Calculated properties

HSE06 predicts that monoclinic La2Ni3Pd3Au in Cm has a DOS within ~0.4 eV of EF of 0.390 states/eV per atom.
GAM predicts that monoclinic Ag8Al7Sn in Cm (far pair) has a DOS within ~0.4 eV of EF of 0.286 states/eV per atom.
r2SCAN+rVV10+SOC gives Pb substituting for Ru in B2 TiRu in Pm-3m (6.25% Pb) a DOS within ~0.4 eV of EF of 0.367 states/eV per atom.
r2SCAN+D3(BJ) predicts that the neutral point defect Sr_i in trigonal SrCuTeO6 in P312 (27-atom cell) has a DOS within ~0.4 eV of EF of 0.123 states/eV per atom, a spin polarisation in the vicinity of the Fermi level of 95.35 %, a net spin magnetic moment per cell of 5 μ_B and a highest spin magnetic moment among all atomic sites of 0.990 μ_B.
r2SCAN gives monoclinic Rh3Co2Al5 in P2/m a DOS within ~0.4 eV of EF of 0.363 states/eV per atom.
r2SCAN predicts that tetragonal IrRh3Co4Al8 in P4/mmm (remark: doubtful) has a DOS within ~0.4 eV of EF of 0.232 states/eV per atom, a spin polarisation in the vicinity of the Fermi level of 29.85 %, a highest spin magnetic moment among all atomic sites of 0.901 μ_B and a mixing energy relative to RhCoAl2 and IrCoAl2 in the P4/mmm structure of 2.324 meV per atom.
v2-sregTM predicts that the point defect Co_Ni in trigonal HfNi2As2 in P-3m1 (1 in 12) has a DOS within ~0.4 eV of EF of 0.646 states/eV per atom.
PBEsol predicts that tetragonal CsIn3 in I-4m2 (remark: doubtful: the average over energy may be far from the value at the Fermi level itself, and can even change the other way) has a DOS within ~0.4 eV of EF of 0.240 states/eV per atom.
HSE06 gives W substituting for Zr (next to 4 Co and 3 Ni) in Zr4CoNi3 in Pmm2 (1 in 16) a DOS within ~0.4 eV of EF of 0.499 states/eV per atom.
HSEsol predicts that Ti5NbAl2C4 in P3m1 has a DOS within ~0.4 eV of EF of 0.257 states/eV per atom.
r2SCAN+SOC gives the point defect Pb_Ga in tetragonal MgIr4Zn2Ga in P4/mmm (1 in 4) a DOS within ~0.4 eV of EF of 0.502 states/eV per atom.
PBEsol predicts that the point defect P_S (site 2 of 4) in a sheet of TaMo3S4Se4 (1 in 12) has a DOS within ~0.4 eV of EF of 0.423 states/eV per atom.